DFT results

crystal & space group & case & method & remark & result \\
\hline
ordered In$_{0.125}$Al$_{0.875}$N & No. 8 & Cd-for-In substitution, ordered phase of the alloy & hybrid DFT (HSE06) & - & d$_{min}$(Cd–N), q = +1 2.07 angstrom; Cd displacement from the ideal lattice site, charge state +1 0.08 angstrom; d$_{min}$(Cd–N), q = 0 2.11 angstrom; Cd displacement from the ideal lattice site, charge state 0 0.05 angstrom; d$_{min}$(Cd–N), q = -1 2.14 angstrom; Cd displacement from the ideal lattice site, charge state -1 0.03 angstrom \\
Gd/Ta co-substituted Hf$_{0.5}$Zr$_{0.5}$O$_2$ (monoclinic, P21/c) with cation fractions of 6.25% and 6.25%, respectively & - & σ = 0, single SQS configuration, Hf$_{14}$Zr$_{14}$Gd$_2$Ta$_2$O$_{64}$ & DFT (r2SCAN) & not checked against measurements & energy relative to the polar orthorhombic Pca2_1 phase -46.4 meV per formula unit \\
hydroxylated monoclinic HfO$_2$(-111) (2.3 terminal OH and 2.3 bridging OH per nm²) with adsorbed F$_2$ & - & coverage 0.76 per nm², reacted: split into 2 × F (on Hf), 1 F-F bond opened & RPBE-D3//r²SCAN+rVV10 & not checked against measurements; other products may be lower & reactive adsorption energy from the gas (negative if exothermic) -3.91 eV \\
β-Ga$_2$O$_3$ (010), clean surface & - & reaction Ga* + 3 HCl(g) + NH3(g) → Ga vacancy holding 3 H + GaCl3(NH3)(g) at a top Ga atom (originally bonded to 3 O), A = 1.37 nm² per surface cell & ωB97M-V//r²SCAN+rVV10 & not checked against measurements; the surface is metastable, as it has a lower form & overall reaction energy per atom removed -5.29 eV \\
gas-phase reaction HfCpCl3 → HfCpCl2 + Cl & - & - & a collision-limit estimate on ωB97M-V//PBE0-D3(BJ) with Lindemann falloff & not checked against measurements & log k upper limit (base 10, k in s⁻¹) at 300 °C and 100 Pa N$_2$ -26.6 \\
wurtzite AlN co-doped with Li (8.33% of cation sites) and Si (16.7% of cation sites) & - & σ = 0, single SQS configuration, Al$_{36}$Si$_8$Li$_4$N$_{48}$ & hybrid DFT (HSE06) & - & ε$_⊥$^S (static, E ⊥ c) 8.09; static dielectric constant along c at fixed strain 9.14 \\
the reaction Ti(Cp)* + H* → Ti* + CpH* on Si-terminated C49-TiSi2(021) (axes a < c < b) & - & - & rev-vdW-DF2 & this method puts whole depositions too far uphill & reaction energy at infinite separation of the adsorbed species 1.91 eV \\
the gas-phase reaction Ge(OMe)4 + H2S → Ge(OMe)3(SH) + MeOH & - & - & transition-state theory on ωB97M-V//PBE0-D3(BJ) & not checked against measurements; the barrier from the reactants' complex may be much higher & log10 of the pseudo-first-order rate constant in s⁻¹ at 100 Pa of co-reactant and 200 °C -6.4; log10 of the pseudo-first-order rate constant in s⁻¹ at 100 Pa of co-reactant and 300 °C -4.8; log10 of the pseudo-first-order rate constant in s⁻¹ at 100 Pa of co-reactant and 400 °C -3.7 \\
Pca21-phase ZrO$_2$ containing Ge on 12.5% of the cation sites, the dopants grouped on adjacent sites & - & fully relaxed Zr$_{28}$Ge$_4$O$_{64}$ supercell, single-domain, x_1 along the long axis and x_3 along P, with P referenced to fluorite & DFT (r2SCAN) & not checked against measurements & elastic modulus C11 280 GPa; elastic modulus C22 375 GPa; elastic modulus C33 371 GPa; elastic modulus C23 133 GPa; elastic modulus C13 81 GPa; elastic modulus C12 120 GPa \\
CCHCH(O)CHCC(a) → CCHCH(O)CCC(a) + H(a) on the Ru(10-11) facet & - & - & harmonic transition-state theory on rev-vdW-DF2 & this method missed its lab check on barriers & log₁₀ of the forward rate constant k$_f$ (s⁻¹) at 200 °C -0.6; log₁₀ of the forward rate constant k$_f$ (s⁻¹) at 300 °C 1.9; log₁₀ of the forward rate constant k$_f$ (s⁻¹) at 400 °C 3.8; log10 of the reverse rate constant in s⁻¹ at 300 °C, per site at unit coverages 3.0 \\
tetragonal rutile tin(IV) oxide & - & Os-for-Sn substitution, charge +2, atom: Sn with 6 O at 2.04 to 2.25 Å, 3.8 Å from the defect & DFT (r2SCAN) & - & ground-state partial charge on tin from Bader analysis 2.57 e; Bader charge difference Δq of Sn (defective minus pristine crystal) -0.01 e \\
amorphous multicomponent oxide with In, Ga and Zn cations in a mole ratio of 10:1:1 & - & O atom (neighbours In at 2.13 Å (which has 6 O), In at 2.16 Å (5 O), In at 2.16 Å (6 O), In at 2.23 Å (5 O); 2.61 Å from the defect) at interstitial H (charge -1; as H on metal; nearest metals In at 1.8 Å, In at 2.1 Å, In at 2.8 Å, In at 2.8 Å and In at 2.8 Å) & LAK ΔSCF on r²SCAN geometries & not checked against measurements; a learned potential made the glass; usually not the lowest form at this charge; without the cell's charged background, about 0.2 eV higher per unit of positive charge & O 1s core-level binding energy shift relative to the O average in the defect-free film 0.10 eV \\
C–B bond scission in BC* to give C* and B* on Si-terminated NiSi$_2$(111) & - & - & harmonic transition-state theory on r²SCAN+rVV10//rev-vdW-DF2 & the same calculation in rev-vdW-DF2 missed its lab check on barriers; a lower minimum than the products' lies just after the saddle & log10 of the reverse rate constant in s⁻¹ at 300 °C, per site at unit coverages 9.3 \\
bare Mo(110) & - & MoOCl4 adsorbed on a full inhibitor layer of butanethiol (bound by BuSH → C4H9S* + ½ H2; 5.9 per nm²), less one molecule per cell,, 1.54 nm² cell & r²SCAN+rVV10 & the inhibitors move aside, over an unknown barrier & shortest chlorine–molybdenum distance, from the molecule to the surface 2.46 angstrom; shortest oxygen–molybdenum distance, from the molecule to the surface 2.06 angstrom; closest Mo···Mo contact between the adsorbed molecule and the surface 2.78 angstrom; Mo height of the precursor above the pristine layer's top heavy atom -4.7 angstrom; sum of the Bader net atomic charges over the adsorbed molecule -2.46 e \\
La-doped wurtzite Al$_{0.83}$Sc$_{0.17}$N with La on 4.17% of cation sites & - & cell relaxed to zero stress, single Al$_{38}$Sc$_8$La$_2$N$_{48}$ SQS, all units switched together via the layered hexagonal phase & r²SCAN+rVV10 & this method missed its lab check; real films switch at far lower fields & forward intrinsic coercive field (maximum-slope estimate from the switching path) 24.1 MV/cm; E$_c$ (intrinsic, max. path slope, backward) 24.4 MV/cm \\
(0001) face of beta-Si$_3$N$_4$ covered with 6.0 OH and 6.0 NH per nm² & - & ordered monolayer of the silanetriol C2H8O3Si (O-H* + R-Si(OH)3 → O-Si(OH)2R* + H2O, R = ethyl), 4 molecules per square nanometre, with 2 in the computational cell & optB88-vdW on rev-vdW-DF2 geometries & not checked against measurements; the silanes aren't cross-linked & per-molecule reaction energy ΔE$_r$ (from the uncoated surface and gaseous reactant, ΔE$_r$ < 0 favorable) -0.83 eV \\
O_i defect in amorphous In-Zn oxide, cation ratio In:Zn = 1:3 & - & at a site where it rests at charge 0 as a peroxide ion, with O bonded to Zn at 1.94 Å, Zn at 2.08 Å, Zn at 2.15 Å, and O bonded to Zn at 1.99 Å, Zn at 2.14 Å, Zn at 2.29 Å, Fermi level at the conduction band minimum, against ½O2 & DD-PBE0 & a learned potential made the glass; not checked against measurements, and a related check on crystals missed; one site in one model & defect formation energy E^f[X^q] for q = 0 0.80 eV \\
dissociation of gaseous Ba(OH)$_2$ into Ba(OH) and OH & - & - & B2GP-PLYP-D3(BJ)//ωB97X-D3(BJ) & not checked against measurements & bond dissociation energy at 0 K 4.44 eV \\
amorphous In-Ga oxide (In:Ga = 1:2) & - & O atom (bonded to 2 In and 2 Ga; 3.99 Å from the defect) at interstitial H (charge +1; as a hydroxyl; nearest metals Ga at 2.5 Å, In at 2.6 Å, In at 2.6 Å, In at 2.9 Å and In at 2.9 Å) & DFT (r2SCAN) & not checked against measurements; a learned potential made the glass; includes a lasting rearrangement of the glass; without the cell's charged background, about 0.2 eV higher per unit of positive charge; with the core hole its sign may differ & initial-state contribution to the O 1s binding energy shift from the average over O atoms in the defect-free film 0.73 eV; O 1s binding energy shift in the initial-state approximation, relative to the same atom without the defect 0.08 eV \\
amorphous multicomponent oxide with In, Ga and Zn cations in a mole ratio of 5:1:3 & - & In atom (bonded to 6 O; 2.53 Å from the defect) (the higher in coupling of 2 such) at interstitial H (charge +1; as a hydroxyl; nearest metals In at 2.5 Å, In at 2.5 Å, In at 3.0 Å, In at 3.0 Å and In at 3.0 Å) & HSE06 on r²SCAN geometries & such values missed their lab check, which had only other elements; a learned potential made the glass & ¹¹⁵In NQCC (C_Q) -82 MHz \\
amorphous CaMgSi2O6 & - & reaction Mg-O + H2O → Mg-OH + H-O of one molecule with one Mg-O bond, at one 2.1 Å bond picked for a low transition state, with the attacked Mg bonded to 4 O, and the leaving O to 1 Si, 1 Mg and 2 Ca at angles of 92°, 97° and 110° to the bond & rev-vdW-DF2 on r²SCAN+rVV10 geometries & the same calculation in r2SCAN+rVV10 missed its lab check on reaction energies; a learned potential made the glass; other bonds change too; the search is unsure in glasses with a metal; the molecule falls apart with next to no barrier; includes a lasting rearrangement of the glass & ΔE$_r$ with respect to the isolated gas molecule and the empty glass host (exothermic if < 0) -0.56 eV \\
hydroxylated α-Al$_2$O$_3$(0001) (15.3 bridging OH/nm²) & - & band of the O-Si stretch of SiH3 bonded to O (mixed with the antisymmetric deformation of SiH3 bonded to O; skeletal bend at Al bonded to six O; one mode per cell) at the reacting site after the step O-H* + SiH3(NSi2H6) → O-SiH3* + disilazane, A$_{cell}$ = 1.4 nm² & DFT (PBEsol) & the product may have lower forms & average length of the stretching bonds 1.636 angstrom \\
CrF$_3$ + O channel of gas-phase CrOF$_3$ dissociation & - & - & r²SCAN-D4//ωB97X-D3(BJ) & not checked against measurements & bond dissociation energy at 0 K 4.64 eV \\
PdAl & P213 & r2SCAN structure & r²SCAN + spin-orbit coupling + Boltzmann transport with a constant mean free path & the same calculation in r2SCAN missed its lab check & 295 K Hall concentration (unsigned, from the mean Hall coefficient) 0.869 ×10²² cm⁻³; 295 K Hall mobility per nm of MFP 3.85 cm²/(V s) \\